ordered GaTe₀.₅S₀.₅ in P3̄m1, P-3m1 order with 0% unlike pairs by HSE06+D3 => theoretical bandgap 1.52 eV
Ni6AlTe2 in I4mm, +3% uniaxial strain along [001] by r2SCAN => theoretical bandgap 0.00 eV
C₅H₉Br₄Hg₂NO₂ in P1, on the lattice of C5H9Cl4Hg2NO2 by r2SCAN+rVV10 => theoretical bandgap 3.16 eV
SrCu₂PF₈ in P1̄ by r2SCAN => theoretical bandgap 0.00 eV